Calculated properties

formula, symmetry, functional, remark, ħω_p of the lowest plasmon (most conductive polarisation or polarisation average) [eV]
BiSc6Se5, "C2/m, No. 12", "r2SCAN, for the best-conducting or the mean polarisation", above a zero of ε1 at 1.84 eV that is too damped to count, 18.19
BaSn2Bi, "Cm, No. 8", "r2SCAN+rVV10, for the best-conducting or the mean polarisation", -, 11.30
Mn2Ni5Ge, "Pbam, No. 55", "r2SCAN, for the best-conducting or the mean polarisation", above a zero of ε1 at 1.34 eV that is too damped to count, 15.96
HfSb, Cmcm, "r2SCAN, for the best-conducting or the mean polarisation", above a zero of ε1 at 0.38 eV that is too damped to count, 17.78